trigonal ordered SnS$_{1.5}$Se$_{0.5}$ (P3m1) was studied in HSE06@PBE, where its calculated smallest direct gap equals 1.918 eV.